Simulation summary

| compound | symmetry | case | functional | E$_{vac}$ − E$_{VBM}$ [eV] |
|---|---|---|---|---|
| orthorhombic CsI$_3$ | Pnma | (001) slab, film thickness 10.5 Å | DFT (PBE) | 6.03 |
| In2GaP3 | P3m1 | (11-20) surface, 10.1 Å film | r2SCAN meta-GGA | 5.45 |
| rhombohedral ordered In$_{0.5}$Al$_{0.5}$Sb | R3m | (11$\bar{2}$0) slab, film thickness 11.2 Å | DFT-LDA | 4.90 |
| tetragonal CdTeMoO$_6$ | P$\bar{4}$2$_1$m | nanosheet, 1 ML | DFT-LDA | 8.37 |